First-principles data

At the hybrid DFT (HSE06) level, a Ga dangling-bond centre with two As and one O neighbours near the interface of Al2O3 and cation-terminated In0.5Ga0.5As(001) (0.5 Å into the In0.5Ga0.5As from interface 2, the lower cation-terminated (001) face of In0.5Ga0.5As against Al2O3, total charge -1, reaction: Ga-H + H in a bond of the channel → bare Ga + H2) (remark: one path at one site in one model; the bonds that change differ from those named; not checked against measurements) shows an energy of the initial state relative to the neutral dangling bond alone, H2 in the gas and an electron at the conduction edge of In0.5Ga0.5As of 0.28 eV, an energy of the transition state relative to the neutral dangling bond alone, H2 in the gas and an electron at the conduction edge of In0.5Ga0.5As of 1.11 eV and an energy of the final state relative to the neutral dangling bond alone, H2 in the gas and an electron at the conduction edge of In0.5Ga0.5As of 0.42 eV.